First-principles data

## Li2VO2F in C2/m
r2SCAN+D3(BJ) results
E_f: -2.71 eV atom⁻¹

## ZrWC2 in P-6m2
PBEsol results
lowest Γ-point phonon frequency excluding acoustic modes (imaginary reported as negative): 169.9 cm⁻¹

## SnSSe in P3m1, 2D sheet, 2 layers
LDA results
electron affinity χ: 5.39 eV

## ZnAl₆ in R-3m, Ga dopant on an Al site (Ga_Al) (site 1 of 3), 1 in 24
LDA results
DOS near EF (about ±0.4 eV): 0.358 states/eV per atom

## NiAs-type ScTe(10-10) surface, 14.0 Å film
MACE-MPA-0 (machine-learned potential) results
surface energy: 0.57 J m-2

## ordered Al₀.₇₅Ga₀.₂₅P₀.₂₅Sb₀.₇₅ in Amm2
PBEsol results
highest zone-center phonon frequency of the computed cell: 375.8 cm⁻¹
excess enthalpy over a mechanical mixture of Amm2 Ga₄PSb₃ and Amm2 Al₄PSb₃: 18.12 meV/atom

## hcp Tc(10-10) surface, 9.4 Å film
vdW-DF results
surface energy: 2.49 J m-2

## Sr₃NbTi₂O₉ in P4/mmm
PBEsol results
DOS near EF (about ±0.4 eV): 0.176 states/eV per atom

## LiMgVO4 in Cmcm, neutral Mg-on-Li antisite, 28-atom cell, from the pure elements
PBE results
formation enthalpy: 0.50 eV

## GeBiSbSe₄ in R3m, 2D sheet, 2 layers
rSCAN results
remark: doubtful
work function: 4.77 eV

## ordered Si₀.₈₇₅Ge₀.₁₂₅ in P-43m, neutral Si vacancy (V_Si) (next to 1 Ge and 3 Si), 32-atom cell
MS2 results
remark: doubtful
total spin moment per cell: 2 μB

## BaSrPI(11-20) surface in R3m, 6.9 Å film
PBEsol results
valence band maximum below the vacuum level: 3.08 eV

## NiFe in R-3m
r²SCAN results
magnetization M: 1.71 μB per atom
experiment: Fe0.5Ni0.5 (alloy, Fm-3m): saturation moment per atom 1.56 μB (single crystal, 300 K, disordered, volume magnetization)

## ordered Zr₀.₅Ti₀.₅GeSi in C2
PBE results
minimum interatomic distance: 2.633 Å

## V2TaNbO8 in Imm2
LAK results
remark: doubtful: it includes the strain energy of another functional's geometry
excess enthalpy over a mechanical mixture of I41md VNbO₄ and I41md VTaO₄: 0.668 meV/atom

## Sc4AlGaN6 in Cmmm
PBEsol results
highest zone-center phonon frequency of the computed cell: 679.3 cm⁻¹
excess enthalpy over a mechanical mixture of I4/mmm Sc₂GaN₃ and I4/mmm Sc₂AlN₃: 1.702 meV/atom

## LiInTaNbN₄ in F222
PBE results
remark: doubtful: it includes the strain energy of another functional's geometry
excess enthalpy over a mechanical mixture of I-4m2 LiInTa₂N₄ and I-4m2 LiInNb₂N₄: -6.853 meV/atom

## ZnTe(110) surface, 4.3 Å film
PBEsol results
electron affinity χ: 3.04 eV
experiment: ZnTe (F-43m): electron affinity 3.5 eV (approximate value)

## BaCuRuAs₂ in I-4m2
PBE results
bulk modulus B: 66 GPa

## CoSi, film, in (110) orientation,, about 10 Å thick
LDA results
magnetization M: 0.12 μB per atom

## ordered K₂Hf₀.₅Zr₀.₅F₆ in C2
r²SCAN results
computed energy band gap: 6.58 eV

## Cr₃Fe₂ in C2/m
LDA results
minimum interatomic distance: 2.353 Å

## AuTl2 in I4/mcm, (101) surface, 4.4 Å film
PBEsol results
DOS near EF (about ±0.2 eV): 0.476 states/eV per atom

## K₂SbNbO₆ in Pmm2, neutral K-on-Sb antisite defect (K_Sb), 40-atom cell
PBEsol results
remark: doubtful: the moment doesn't fit the electron count, so bands are partly filled on this k-mesh
total spin moment per cell: 1.76 μB
largest single-site spin moment (m_max): 0.230 μB

## CoAg2Cu in C2/m
SevenNet-0 (machine-learned potential) results
lowest Γ-point phonon frequency excluding acoustic modes (imaginary reported as negative): 79.04 cm⁻¹

## GeSi3O8 in Cmmm
PBE results
computed largest spacing between adjacent energy levels near the Fermi level: 3.427 eV
computed occupied-unoccupied gap: 3.427 eV

## Ta₂O₅(010) surface in Cmmm, 19.7 Å film
PBE results
valence band maximum below the vacuum level: 5.60 eV

## epsilon-FeSi-type NiSi(001) surface, 8.9 Å film
PBE results
work function: 4.72 eV
experiment: NiSi (Pnma): work function 4.84 eV (approximate value)

## Zn₂SiO₄-II(110) surface, 5.0 Å film
PBE results
valence band maximum below the vacuum level: 7.64 eV

## ZrW₃O₈ in P1
PBE results
remark: doubtful: the cell and its end members may not have kept one structure
excess enthalpy over a mechanical mixture of P21/c ZrO₂ and P21/c WO₂: 62.81 meV/atom

## BiBr3 in C2/m
PBE results
remark: doubtful: it includes the strain energy of another functional's geometry
E_f: -0.86 eV atom⁻¹
experiment: BiBr3 (P21/c): formation enthalpy -276 kJ/mol (298 K)

## ordered Ge₀.₅Sn₀.₂₅Si₀.₂₅O₂ in P1, neutral O vacancy (V_O) (site 7 of 8), 36-atom cell
HSE06@PBE results
computed largest spacing between adjacent energy levels near the Fermi level: 4.410 eV
computed occupied-unoccupied gap: 4.410 eV